Formula  Method  Total magnetic moment per atom [μB per atom]
D03 Mn₃Si  PBE0  0.95